Within HSE06, ScBN2 (P2/m) (remark: doubtful: it includes the strain energy of another functional's geometry) is found to have a formation energy per atom of -0.5 eV atom⁻¹.